Formula, Symmetry, System, Functional, Remark, Result
HfO2/SiO2 on Si0.5Ge0.5(001) strained to Si, -, "Si atom (bonded to 1 F at 1.61 Å, 2 Si at 2.37 to 2.44 Å and 1 Ge at 2.41 Å; bonded to the added F; 0.5 Å into the Si0.5Ge0.5 from the Si0.5Ge0.5/SiO2 interface at the channel's upper face) at a Si dangling bond (backed by two Si and one Ge) with added F (charge 0; 0.2 Å into the amorphous SiO2 from the Si0.5Ge0.5/SiO2 interface at the channel's upper face) in a stack", r²SCAN ΔSCF on HSE06 geometries, atoms' shifts narrowly missed their lab check; one small model of the interface; the alloy is an ordered stand-in; the frozen core made Si's shifts 12% too large in test molecules, ΔEB(Si 2p) with respect to the mean EB inside the Si0.5Ge0.5 without the defect 1.18 eV
Si_Ni in FM Ni(100) (site depth 1.7 Å), -, -, rev-vdW-DF2, this method missed its lab check on pure metals, "Si_Ni defect formation energy (μ_Si from solid Si, μ_Ni from ferromagnetic bulk Ni) -1.57 eV; segregation energy relative to the equivalent site 5.2 Å below the surface (negative if this site is favored) 0.03 eV"
gaseous Fe(OH)2, -, name: dihydroxoiron, binary-encounter-Bethe (BEB) theory on Hartree-Fock orbitals with an ωB97M-V threshold, not checked against measurements, Maxwellian electron-impact ionization rate coefficient at Te = 2 eV 8.5e-17 m³/s; Maxwellian electron-impact ionization rate coefficient at Te = 3 eV 8.5e-16 m³/s; Maxwellian electron-impact ionization rate coefficient at Te = 5 eV 6.5e-15 m³/s; Maxwellian electron-impact ionization rate coefficient at Te = 10 eV 3.8e-14 m³/s
rhodium monosilicide, Pnma, "freestanding 1.91 nm (001) film, 24 atomic layers, both faces Si-terminated and cut 0.93 Å above the next Rh layer, 300 K, current along [010]", r2SCAN meta-GGA, not checked against measurements, ballistic Landauer conductance per width 9.88 G₀/nm; area-normalized ballistic conductance 0.400 ×10¹⁵ S/m²; ballistic conductance per area normalized to the bulk value 1.06; σ/σ_bulk in the constant relaxation time approximation with τ = τ_bulk 0.993
monoclinic HfO2, P21/c, "Ti on Hf's site next to interstitial Li, charge 0, spin 1/2, about C1 symmetry", PBEsol on HSE06 geometries, -, combined contribution of all hafnium atoms to the net spin magnetisation 0.05 electrons; combined contribution of all lithium atoms to the net spin magnetisation 0.04 electrons; combined contribution of all oxygen atoms to the net spin magnetisation 0.10 electrons; combined contribution of all titanium atoms to the net spin magnetisation 0.81 electrons
CH3 adsorbed on Si-terminated PtSi(011) (axes b < a < c) precovered with 4.4 PF3 per nm², -, 1.58 nm² cell, optB88-vdW//rev-vdW-DF2, the same calculation in rev-vdW-DF2 missed its lab check on clean surfaces; the layer rearranges into a lower form than its reference; an adsorbed state may be short-lived; the search may have missed a lower arrangement of the layer, binding energy to the surface (negative if bound) -2.83 eV; weakening of adsorption relative to the clean surface (positive if weaker) 0.16 eV
rutile-type SnO2(110) slab with 3.1 HF per nm² adsorbed on its originally bare surface, -, 1.29 nm² cell, rev-vdW-DF2//r²SCAN+rVV10, sensitive to the slab's thickness, "vacuum level shift relative to the unmodified surface, referenced to the electrostatic potential deep in the slab 0.19 eV"
"bare Au(100) following hydrogen adsorption, 3.0 × 10¹⁴ cm⁻² H added", -, "removal of one surface atom as Au(g), 1.34 nm² cell", RPBE//r²SCAN+rVV10, not checked against measurements; an upper bound, "energy of removal at the most favourable site found, using surface ligands where any are needed 2.93 eV"